compound; case; functional; remark; result
HfO2 with the monoclinic P21/c crystal structure; εxx = εyy = -1% referred to the polar phase's (001) plane, this phase's own lowest-energy orientation; r2SCAN+rVV10; -; "mean Z* of Hf 5.14 e; mean Z* of O -2.57 e"
tetragonal (P42/nmc) Hf0.5Zr0.5O2; clamped to the polar phase's (111) plane at -2% biaxial strain, in its own lowest orientation, one quasi-random Hf16Zr16O64 cell; r2SCAN+rVV10; the tetragonal cell is distorted, and is tetragonal only on average; "mean Z* of Hf 5.13 e; mean Z* of Zr 5.24 e; mean Z* of O -2.59 e"